First-principles data

Si migration via O-Si⁴⁺-O at the Si(110)/SiO$_{2}$ interface (model D, around site 29, Si-O-Si angles 158° and 144°)
functional: PET-MAD (a learned potential)
formation energy relative to the atom in crystalline Si: 4.23 eV
energy change in the hop: -0.750 eV

O$_{2}$ on Pt(111) precovered with 1/4 ML O
functional: r²SCAN (VASP)
O2 dissociation barrier: 0.53 eV
O2 dissociative adsorption energy: -1.06 eV
work function before O2 arrives: 5.91 eV

substitutional Ga on Si site 10 (5 Pt neighbors) in the amorphous Pt$_{0.50}$Si$_{0.50}$ contact film on Si (sample 3)
functional: a tunnelling model on HSE06 + SOC
log10 of the contact resistivity in Ω cm²: -9.17

substitutional As on Si site 2 (2 Ge and 2 Si neighbors) in layer 3 of the a-Ti$_{0.50}$(Si,Ge)0.50/Si$_{0.5}$Ge$_{0.5}$ interface (sample 12)
functional: r2SCAN
volume added by the dopant: 3.01 Å³
energy left once the dopant is taken out: 0.0019 eV
volume change left once the dopant is taken out, in size: 0.23 Å³

H hopping along O-Al(for Si⁴⁺)-O in amorphous SiO2, model A (around 12: Si-O-Si 123° and 154°)
functional: PET-MAD (a learned potential)
energy change in the hop: 0.372 eV
migration barrier: 0.782 eV

O→O hop of P across Si⁴⁺ at the (001) Si/SiO$_{2}$ interface (model A, site 21, θ(Si–O–Si) = 144°, 139°)
functional: PET-MAD (a learned potential)
energy change in the hop: 0.398 eV
migration barrier: 2.39 eV

Pd hopping along Si⁴⁺-O-Si⁴⁺ in amorphous SiO2, model A (across 5: Si-O-Si 125°) at +4.0% strain
functional: PET-MAD (a learned potential)
energy change in the hop: -0.534 eV
migration barrier: 0.23 eV

(10$\bar{1}$1) ruthenium grain boundary containing a substitutional chlorine impurity at its spacious site
functional: PET-MAD (a learned potential)
segregation energy per defect: -1.10 eV
excess volume: 1.31 Å

sample 23 of the contact of amorphous Ti$_{0.50}$Si$_{0.50}$ on silicon with Si replaced by S at plane 2, site 1 (4 Si neighbours)
functional: HSE06 + SOC
segregation energy from the bulk: -1.27 eV
shift of the electron barrier: -0.417 eV

Sb migration along Si⁴⁺-O-Si⁴⁺ in amorphous SiO$_{2}$ (model A, across site 1, Si-O-Si angle 119°)
functional: PET-MAD (a learned potential)
energy change in the hop: -0.161 eV
migration barrier: 0.246 eV

O/W(110) after exposure to 4 L of O$_{2}$ at 200 K
functional: kinetic Monte Carlo on PET-MAD (a learned potential)
oxygen coverage: 0.67 ML

Ru (10$\bar{1}$2) GB with interstitial C (site 2, 2× supercell)
functional: r2SCAN
segregation energy per defect: -0.944 eV
excess volume: 0.227 Å
specific resistance: 0.5465 fΩ m²